Simulation summary

According to r²SCAN+rVV10, a surface O atom (bonded to H and Si; level with the surface's top heavy atom; one of 4 alike) of Si$_{0.5}$Ge$_{0.5}$(100) with every Si–Ge dimer saturated by OH (on Si) and H (on Ge), adjacent dimers in a row oppositely oriented (remark: one random arrangement of the alloy) has a bond distance R(O–H) of 0.96 Å and a bond distance R(O–Si) of 1.66 Å.

At the PBEsol (partly with r²SCAN force constants) + T-matrix and Boltzmann transport level, Zn incorporated on the Mg sublattice in MgO (neutral, 1e20 defects/cm³) (remark: the same calculation in r2SCAN missed its lab check) shows an average inverse relaxation time for phonon-defect scattering at 2 THz (mass term only) of 0.35 ns⁻¹, an average inverse relaxation time for phonon-defect scattering at 3 THz (mass term only) of 2.6 ns⁻¹, an average inverse relaxation time for phonon-defect scattering at 4 THz (mass term only) of 16 ns⁻¹, an average inverse relaxation time for phonon-defect scattering at 6 THz (mass term only) of 160 ns⁻¹, an average inverse relaxation time for phonon-defect scattering at 8 THz (mass term only) of 32 ns⁻¹ and an average inverse relaxation time for phonon-defect scattering at 12 THz (mass term only) of 18 ns⁻¹.

According to DFT (LDA), Ga$_2$Se$_3$ (monolayer, structure type α-In$_2$Se$_3$) (relaxed from a polar start, fourfold metal below and sixfold above) (remark: not checked against measurements) has a valence-band maximum (VBM) vs. vacuum above the slab of -6.167 eV and a CBM vs. vacuum (top surface) of -5.169 eV.

According to hybrid DFT (HSE06), a complex of Al incorporated on the Si sublattice and H at an interstitial site in sinoite (Si$_2$N$_2$O) (charge +1, spin 1/2, about C1 symmetry, nucleus: Al with 1 O at 1.68 Å and 3 N at 1.78 to 1.93 Å, part of the defect, 1.88 Å from the atom with the most spin) (remark: the isotropic part lacks core polarization) has a principal ²⁷Al hyperfine coupling of smallest magnitude of -22.0 MHz, an intermediate-magnitude principal value of the ²⁷Al hyperfine tensor of -23.4 MHz and a largest-magnitude principal value of the ²⁷Al hyperfine tensor of -23.9 MHz.

According to DFT (PBEsol), vanadium (V, which isn't a vacancy) on Ir's site in fcc Ir [Fm-3m] (remark: this method missed its lab check) has an Ω$_{rel}$ of -1.5 Å³, a slope of the defect formation energy versus biaxial strain in the (111) plane (tensile positive) of 53 meV/% and a strain derivative of the defect formation energy under uniaxial tension along [100] of 15 meV/%.

According to r²SCAN+rVV10, a shorted capacitor of wurtzite AlN (0001) between N-ended WN(0001) electrodes (8 cation planes thick, NiAs-type WN strained to fit the film, abrupt single-domain model, planes counted from the interface that the polarization points away from) (remark: not checked against measurements; an electrode reconstructed) has a layer-projected DOS at the Fermi energy, cation layer 7 of 0.0027 per eV per cation and a layer-projected DOS at the Fermi energy, cation layer 8 of 0.0034 per eV per cation.

At the r²SCAN on r²SCAN+rVV10 geometries level, one H2 molecule in SiO$_2$ glass (at one cell's bottleneck, in a ring of 7 Si and 7 O atoms, centred 2.05 Å from the nearest atom of the undisturbed glass, closest contact H to O 2.40 Å) (remark: not checked against measurements; a learned potential made the glass) shows a permeation activation energy E$_P$ (maximum along the most favorable pathway through the glass, measured from the free gas) of 0.37 eV and an E$_a$ for diffusion (highest transition state on the easiest route through the glass vs. the most stable site) of 0.41 eV.

At the BEEF-vdW on rescaled rev-vdW-DF2 geometries level, a substitutional Mo atom in the top layer of Ti(0001) (remark: the same calculation in rev-vdW-DF2 missed its lab check on pure metals; magnetic, but relaxed without spin; reference state: run without spin, though it may be magnetic) shows an energy of the impurity at this site relative to the same kind of site 4.5 Å deep (negative means more stable here) of -0.22 eV.

At the rev-vdW-DF2 level, the reaction Ti(C6H6)2(g) + 3 Al(C2H5)3(g) → Al3Ti(s) + 2 C6H6(g) + 9 C2H4(g) + 9/2 H2(g) (remark: this method missed its lab check, putting depositions too far uphill) shows a reaction energy (electronic) of 6.48 eV, a Gibbs reaction energy at 200 °C, all gases at 1 bar each of -1.73 eV, a Gibbs reaction energy at 300 °C, all gases at 1 bar each of -3.18 eV and a Gibbs reaction energy at 400 °C, all gases at 1 bar each of -4.61 eV.

At the optB88-vdW on rev-vdW-DF2 geometries level, an ordered monolayer of the thiol C8H18S (R-SH → RS* + H*, R = octyl, H* on a surface anion) on (001) face of bare monoclinic HfO$_2$ (2.53 molecules per nm², 2 per cell) (remark: not checked against measurements; includes a rearrangement of the surface) shows a reaction energy per molecule relative to the uncoated surface and gas-phase molecules (negative = favorable) of -2.42 eV.

According to LC-ωPBE-D3(BJ)/SMD//B3LYP-D4 with no outer waters, the half-cell reaction [SnCl$_2$(OH)$_3$(H$_2$O)]⁻ + 2 H⁺ + 2 e⁻ ⇌ [SnCl$_2$(OH)]⁻ + 3 H$_2$O (aqueous) (remark: the same calculation in ωB97M-V/SMD missed its lab check; the method's mean absolute error on like measurements is 0.44 V) has a standard half-cell reduction potential versus SHE of 0.31 V.

At the PBEsol + dilute-defect thermodynamics with r²SCAN vibrations level, interstitial W in W [Im-3m] (W-W dumbbell on W's site, oriented about ⟨1-22⟩) (remark: not checked against measurements) shows a log10 c$_{eq}$ (per lattice site) at 400 °C of -71.2.

According to RPBE, tetragonal MoSi$_2$ [I4/mmm, no. 139] (C11b structure, in biaxial tension in (110), equal strains in the plane, free along its normal) (remark: not checked against measurements; in r2SCAN an instability sets in before the peak) has an ideal biaxial tensile strength σ$_{id}$ (first peak in true stress) of 30.9 GPa and an in-plane equibiaxial strain ΔL/L$_0$ at the stress peak of 14 %.

According to DFT (r2SCAN), an O atom (bonded to 1 Ga and 2 Zn at 1.76 to 1.97 Å) in a-InGaZnO$_4$ (low density, 4.75 g/cc) (defect-free, quenched sample 5) (remark: such values missed their lab check; a learned potential made the glass; the sign means little, as η is near 1) has a ¹⁷O quadrupole coupling constant (C_Q) of 4.69 MHz and a quadrupolar asymmetry of 0.92.

At the HSE06 ΔSCF on r²SCAN+rVV10 geometries level, a surface Si atom (bonded to 2 H and 2 Si; 0.1 Å above the adsorbate-free surface's top heavy atom) beside reacted AlHMe2 (inserted into a surface Si-Si bond) on Si(100)-(2×1):H with H–Si–Si–H dimers (coverage 0.85 per nm²) (remark: its lab check passed, but had no case like this; other products may be lower) shows a Si 2p3/2 core-electron binding energy (CEBE) from the adsorbate-free substrate's vacuum level on a scale anchored to one measured line of 104.83 eV and a Si 2p3/2 BE shift from the substrate signal of 0.92 eV.

At the r²SCAN on r²SCAN+rVV10 geometries level, a C atom (bonded to 2 C and N) of intact adsorbed aniline on pristine Al(111) (coverage 0.91 per nm²) shows a ground-state Bader charge of C of 0.25 e, a C Bader charge (core-hole state, incl. hole charge) of -0.90 e and a Bader electron gain ΔN of the adsorbate in response to core ionization (overestimates the transferred charge) of 0.76.

At the hybrid DFT (HSE06) level, an O vacancy near the interface of monoclinic HfO$_2$(001) on amorphous SiO$_2$ (3.5 Å into the monoclinic HfO2 from interface 2, at a site bonded to 3 Hf) (remark: one site in one model; the defect moves or rebonds away from this site; a nearby site is lower; a lower state of another sort isn't counted; this method missed its lab check) shows a thermodynamic transition level ε(+2/+1) referenced to the valence band maximum of monoclinic HfO$_2$ of 3.99 eV, a (+2/+1) charge-state transition energy measured downward from the bottom of the monoclinic HfO$_2$ conduction band of 1.69 eV, a thermodynamic transition level ε(+2/+1) relative to the valence band maximum of amorphous SiO$_2$ of 4.59 eV and a trap depth below the conduction band of amorphous SiO$_2$, +2/+1 transition of 2.88 eV.

According to DFT (r2SCAN), Mo (bcc) sigma-5 (310)[001] symmetric tilt boundary containing C (one solute atom per 0.78 nm²) (remark: not checked against measurements) has a solute segregation energy at the fracture surface, lowest-energy site of both surfaces, relative to an interstitial site in bulk Mo (negative means attraction to the surface) of -2.58 eV.

According to PBE0-D3(BJ)/SMD//B3LYP-D4, the aqueous reaction of H$_2$O$_2$ with GeH(GeH$_3$)$_2$-GeH$_3$ (a model cluster for germanium) that oxidizes the Ge–Ge bond (3 further explicit waters, etchant at 1 mol/L, one-step oxidation) (remark: this method missed its lab check) has a reactant-complex free energy at 25 °C, referenced to the free reactants of 25.4 kJ/mol, a Gibbs energy of the transition state relative to the separated reactants (2 Ge-O bonds form, Ge-Ge breaks, O-O breaks and 4 H transfers, 25 °C) of 151.3 kJ/mol and a Gibbs energy ΔG of the post-reactive complex relative to the reactants at infinite separation (25 °C) of -308.3 kJ/mol.

At the rev-vdW-DF2 level, the reaction AlH(N(CH3)2)* → AlH* + N(CH3)2* on Al-terminated θ-CuAl2(001) (remark: this method puts whole depositions too far uphill) shows a ΔE$_{rxn}$ (species adsorbed separately) of 0.39 eV.

According to optB88-vdW//rev-vdW-DF2, Ni(PF$_3$)$_2$ adsorbed on the Si-terminated NiSi$_2$(111) surface (remark: the same calculation in rev-vdW-DF2 missed its lab check) has an E$_f$ (vs. Ni(s), HF(g), PH$_3$(g), H$_2$(g)) of -5.05 eV.

At the DFT (PBEsol) level, the symmetric Σ17 (223) tilt boundary about [1$\bar{1}$0] in diamond-structured Ge (remark: not checked against measurements; a lower structure may exist; may depend on the cell's size) shows a GBE (grain boundary energy) of 0.363 J/m².

At the r²SCAN+rVV10 level, polar orthorhombic Hf$_{0.5}$Zr$_{0.5}$O$_2$ with Ge substituting for 6.25% of the cations (clamped to the polar phase's (001) plane at -3% biaxial strain, in its own lowest orientation, one quasi-random Hf15Zr15Ge2O64 cell) shows an average Bader charge of Ge of 2.52 e, an average Bader charge of Hf of 2.73 e, an average Bader charge of Zr of 2.69 e and an average Bader charge of O of -1.35 e.

At the rev-vdW-DF2 level, solid Ga2(C10H22N2O2)(iPr)4 (C10H22N2O2 has SMILES CC(C)(C)N([O-])CCN([O-])C(C)(C)C) (molecular crystal, space group P21/c, 4 formula units per primitive cell) shows a mean r(Ga–O) of 1.948 Å, a mean r(Ga–C) of 2.015 Å, a mean r(Ga–N) of 2.122 Å, a closest approach of carbon and hydrogen atoms in different molecules of 2.64 Å, a shortest intermolecular H···H distance of 2.17 Å and a shortest intermolecular C···C distance of 3.32 Å.

At the PBEsol on rescaled r²SCAN geometries level, a free-standing (10$\bar{1}$0) nanofilm (thickness 1.77 nm) of hexagonal WC [P$\bar{6}$m2, no. 187] (14 atomic layers, unlike faces with the top one C-terminated) (remark: functionals differ widely on its moments) shows a highest atom-resolved magnetic moment of 0.00 μ_B.

According to RPBE//r²SCAN+rVV10, diamond (100) surface, initially bare with (2×1) symmetric dimers, with 7.9 × 10¹⁴ H atoms/cm² adsorbed (1.01 nm² cell) (remark: r2SCAN+rVV10 missed its lab check on level shifts; r2SCAN+rVV10's magnetism here may be an artefact) has a surface-modification-induced change in vacuum level relative to the electrostatic potential at the slab center of -1.47 eV.

At the r²SCAN+rVV10//rev-vdW-DF2 level, SiF$_3$N(CH$_3$)$_2$ adsorbed on the Si-terminated CoSi$_2$(111) surface (remark: the same calculation in rev-vdW-DF2 missed its lab check on binding energies) shows a ΔG$_{ads}$ (harmonic approximation, 200 °C, 10 Pa) of 0.71 eV, a ΔG$_{ads}$ (harmonic approximation, 300 °C, 10 Pa) of 0.97 eV and a ΔG$_{ads}$ (harmonic approximation, 400 °C, 10 Pa) of 1.23 eV.

At the detailed balance with unit sticking on r²SCAN+rVV10//rev-vdW-DF2 level, (CH3)2NNH2(ads) on β-Mo2N(001) (Mo/N-term.) (remark: the same calculation in rev-vdW-DF2 missed its lab check on binding energies) shows a log10 of the desorption rate constant in s⁻¹ at 200 °C of -2.6, a log10 of the desorption rate constant in s⁻¹ at 300 °C of 0.9 and a log10 of the desorption rate constant in s⁻¹ at 400 °C of 3.4.

At the DFT (PBEsol) level, polar orthorhombic (Pca21) ZrO$_2$ ((011) film at -1% biaxial strain, single domain, axis 1 the long one and 3 along the polarization as counted from fluorite) (remark: not checked against measurements) shows a stiffness matrix element C11 of 398 GPa, a stiffness matrix element C22 of 391 GPa, a stiffness matrix element C33 of 371 GPa, a stiffness matrix element C23 of 133 GPa, a stiffness matrix element C13 of 126 GPa and a stiffness matrix element C12 of 164 GPa.

At the r²SCAN-D4//ωB97X-D3(BJ) level, gaseous AlMe2(OtBu) (name: (tert-butoxo)dimethylaluminium) (remark: not checked against measurements; the ion is at best metastable) shows an electron affinity E(optimized neutral) − E(optimized anion) of 0.07 eV and an anion vertical detachment energy of 0.84 eV.

According to CCSD(T)//ωB97X-D3(BJ), gaseous GaCl2I (name: dichloroiodogallium) has a vertical ionisation energy (VIE) of 10.28 eV.

At the DFT (PBEsol) level, polar orthorhombic (Pca21) ZrO$_2$ with Gd on 3.12% of the cation sites and F on 1.56% of the anion sites (stress-free, one quasi-random Zr31GdO63F cell) (remark: not checked against measurements) shows a polycrystalline bulk modulus in the Hill approximation of 205 GPa and a G$_{VRH}$ of 101 GPa.